{"formula": "IrNi6Au", "sg": "P4/mmm", "xc": "LDA", "remark": "doubtful: it includes the strain energy of another functional's geometry", "ΔE_f [eV atom⁻¹]": 0.1}